DFT results

Ba3Cu2F12 in Pnnm
functional: r2SCAN meta-GGA
mean Bader basin volume (Ba): 23.2 Å³
mean Bader basin volume (Cu): 6.9 Å³
mean Bader basin volume (F): 13.4 Å³

KAg2PtF8 in P-1, triclinic
functional: r2SCAN shifted to the HSE06 gap
calculated onset above band gap: 0.03 eV
onset of direct absorption at 10 per μm: 1.36 eV
efficiency of an ideal solar cell 0.5 μm thick by direct absorption: 28.7 %

Na3Mn3CrSe8 in R-3m, rhombohedral
functional: r2SCAN meta-GGA
plasma frequency: 1.96 eV
rms Fermi velocity: 3.34 ×10⁵ m/s
resistivity times mean free path: 47.2 ×10⁻¹⁶ Ω m²
lowest plasma frequency: 1.14 eV
highest plasma frequency: 2.26 eV
resistivity times mean free path along best axis: 36.4 ×10⁻¹⁶ Ω m²

Ni3FeSn2(PO4)6 in R3, rhombohedral
functional: HSE06 hybrid DFT
calculated band gap: 0.0 eV

SrFe2Ge2 in C2/m, monoclinic
functional: r2SCAN meta-GGA
elastic constant (C44): 43.3 GPa
elastic constant (C55): 54.6 GPa
elastic constant (C66): 59.7 GPa
elastic constant (C15): -26.3 GPa
elastic constant (C25): 7.4 GPa
elastic constant (C35): 10.0 GPa

Ru5GaAl4 in P4/mmm, tetragonal
functional: r2SCAN meta-GGA
absorption of a small sphere in water (400 to 700 nm): 27 μm²/μm³
absorption of a small sphere in water (700 to 1350 nm): 2.4 μm²/μm³

LaOTeSe2 in P4/nmm, tetragonal
functional: HSE06 hybrid DFT
calculated band gap: 0.0 eV

SrRhBi2 in Cmcm
functional: r2SCAN+rVV10
colour CIELAB (L*): 74
colour CIELAB (a*): 0.00
colour CIELAB (b*): 7
colour CIELAB (C*): 7

BaPtGa2 in Cmcm
functional: r2SCAN meta-GGA
states at the Fermi level per eV per atom of its element (Ba 5d): 0.53
states at the Fermi level per eV per atom of its element (Pt 5d): 0.26
states at the Fermi level per eV per atom of its element (Ga 4s): 0.044
states at the Fermi level per eV per atom of its element (Ga 4p): 0.50

Ca2Cu7Al in P-4m2
functional: r2SCAN meta-GGA
mean Bader charge (Ca): 1.40 e
mean Bader charge (Cu): -0.58 e
mean Bader charge (Al): 1.23 e

RbNaCu2I4 in I222, orthorhombic
functional: r2SCAN+rVV10
mean electron effective mass: 1.20 electron masses

La3Mg4Si4 in Immm, orthorhombic
functional: r2SCAN meta-GGA
elastic constant (C11): 105 GPa
elastic constant (C12): 25.6 GPa
elastic constant (C13): 38.3 GPa
elastic constant (C22): 141 GPa
elastic constant (C23): 41.0 GPa
elastic constant (C33): 126 GPa

YIr4B4 in P42/n
functional: r2SCAN meta-GGA
colour CIELAB (L*): 75
colour CIELAB (a*): -1
colour CIELAB (b*): 3
colour CIELAB (C*): 3

Ta2CrB6 in P6/mmm, hexagonal
functional: r2SCAN meta-GGA
unscreened plasma energy of free electrons: 5.65 eV
least unscreened plasma energy over polarisations: 5.21 eV
plasmonic quality −ε1/ε2 at 633 nm: 0.33
sunlight absorbed by an opaque piece: 35 %
daylight through a 10 nm film: 22 %
width of hyperbolic range: 0.00 eV

Hf3ZrSe8 in R-3m, rhombohedral
functional: HSE06 hybrid DFT
calculated band gap: 1.0 eV

Mg2Zn4Ga5 in Immm, orthorhombic
functional: r2SCAN meta-GGA
colour CIELAB (L*): 93
colour CIELAB (a*): 1
colour CIELAB (b*): -1
colour CIELAB (C*): 1

MgScNb2N4 in P2/m, monoclinic
functional: r2SCAN meta-GGA
interband ε2 (0.5 eV): 21
interband ε2 (0.75 eV): 10
interband ε2 (1 eV): 5.2
interband ε2 (1.25 eV): 2.9
interband ε2 (1.5 eV): 1.9
interband ε2 (2 eV): 2.1

Ti4Ni15Ga in P4/mmm, tetragonal
functional: r2SCAN meta-GGA
electrons per atom (filled shells, Ti 3d): 3.0
band centre from the Fermi level (filled shells, Ti 3d): -2.85 eV
electrons per atom (filled shells, Ni 3d): 8.9
band centre from the Fermi level (filled shells, Ni 3d): -2.13 eV
electrons per atom (filled shells, Ga 4s): 1.3
band centre from the Fermi level (filled shells, Ga 4s): -7.43 eV

Y3Ge2S in Immm
functional: r2SCAN meta-GGA
permittivity at 633 nm (ε1): 1.3
permittivity at 633 nm (ε2): 9.2

SrMg4Ge3 in P4/mmm, tetragonal
functional: r2SCAN meta-GGA
volume: 23 Å³ per atom

Ba2AuAs in R3m, rhombohedral
functional: HSE06 hybrid DFT
calculated band gap: 1.1 eV

Ba7Rh(BO3)6 in R-3
functional: r2SCAN meta-GGA
mean Bader charge (Ba): 1.63 e
mean Bader charge (Rh): 1.66 e
mean Bader charge (B): 2.39 e
mean Bader charge (O): -1.52 e

La5PdGe2 in Pbam, orthorhombic
functional: r2SCAN meta-GGA
states at the Fermi level per eV per atom of its element (La 5d): 0.74
states at the Fermi level per eV per atom of its element (La 4f): 0.070
states at the Fermi level per eV per atom of its element (Pd 4d): 0.093
states at the Fermi level per eV per atom of its element (Ge 4s): 0.005
states at the Fermi level per eV per atom of its element (Ge 4p): 0.14

NdSeCl in Pnma
functional: r2SCAN+rVV10
electron density of states mass: 2.8 m_e
effective density of conduction states at 300 K: 1.2e+20 per cm³
distance to the next conduction band: 0.07 eV
hole mass: 0.52 m_e
hole density of states mass: 1.4 m_e
effective density of valence states at 300 K: 4.1e+19 per cm³

MgFePt6 in P4/mmm, tetragonal
functional: r2SCAN meta-GGA
nearest neighbours (Fe–Pt): 2.73 Å
nearest neighbours (Pt–Pt): 2.73 Å
nearest neighbours (Mg–Pt): 2.77 Å

La2Ga2Ge in C2/m
functional: r2SCAN meta-GGA
mean Bader basin volume (La): 25.1 Å³
mean Bader basin volume (Ga): 25.2 Å³
mean Bader basin volume (Ge): 26.4 Å³

Nb2InC in R3m, rhombohedral
functional: r2SCAN meta-GGA
plasma frequency: 4.33 eV
rms Fermi velocity: 4.99 ×10⁵ m/s
resistivity times mean free path: 14.7 ×10⁻¹⁶ Ω m²
lowest plasma frequency: 2.53 eV
highest plasma frequency: 4.99 eV
resistivity times mean free path along best axis: 11.2 ×10⁻¹⁶ Ω m²

Ta3Mo13 in Amm2, orthorhombic
functional: r2SCAN meta-GGA
plasma frequency: 6.50 eV
rms Fermi velocity: 7.52 ×10⁵ m/s
resistivity times mean free path: 9.66 ×10⁻¹⁶ Ω m²
lowest plasma frequency: 6.45 eV
highest plasma frequency: 6.54 eV
resistivity times mean free path along best axis: 9.52 ×10⁻¹⁶ Ω m²

LiTaIrAl in F-43m
functional: HSE06 hybrid DFT
calculated least direct gap: 2.06 eV
calculated band gap with spin-orbit coupling: 0.98 eV
calculated least direct gap with spin-orbit coupling: 1.94 eV

Ta5Ni4P4 in I4/m, tetragonal
functional: r2SCAN meta-GGA
states at the Fermi level per eV per atom of its element (Ta 5d): 0.47
states at the Fermi level per eV per atom of its element (Ni 3d): 0.39
states at the Fermi level per eV per atom of its element (P 3p): 0.087

SrHgF4 in P4/mmm, tetragonal
functional: r2SCAN shifted to the HSE06 gap
refractive index at 589 nm (across c): 1.63
refractive index at 589 nm (along c): 1.62

Ac2CoSnO6 in C2/m, monoclinic
functional: r2SCAN+U
mean electron effective mass: 1.30 electron masses